We ran r²SCAN ΔSCF on r²SCAN+rVV10 geometries on a surface O atom (bonded to Si, and to Co of the adsorbate; 0.4 Å below the adsorbate-free surface's top heavy atom) beside the adsorbed product of the step O-H* + Co(iPr-amd)2 → O-Co(iPr-amd)* + HiPr-amd (iPr-amd = N,N'-diisopropylacetamidinato) on SiO₂(101) (α-cristobalite, single SiOH: 4.9 nm⁻²) (coverage 0.61 per nm²) (remark: its lab check passed, but had no case like this; the product may have lower forms) and found that its O 1s BE (vs. E_vac of the adsorbate-free surface, one-point calibration to experiment) is 535.62 eV, its XPS chemical shift of O 1s from the substrate component is -2.35 eV, its O 1s initial-state shift vs. the substrate line is -1.60 eV and its screening component of the substrate-referenced oxygen 1s binding-energy shift is -0.75 eV.
We ran HSE06 ΔSCF on r²SCAN+rVV10 geometries on a surface O atom (bonded to H and 3 Hf; 2.5 Å below the adsorbate-free surface's top heavy atom) beside intact adsorbed SiMe2Cl2 on amorphous HfO₂ with 6.7 OH groups/nm² (coverage 0.84 per nm²) (remark: its lab check passed, but had no case like this; one small patch, and a learned potential made the glass; at best metastable, as a reacted form is lower; a bond of the surface opens) and found that its O 1s BE (vs. E_vac of the adsorbate-free surface, one-point calibration to experiment) is 537.00 eV and its XPS chemical shift of O 1s from the substrate component is 2.65 eV.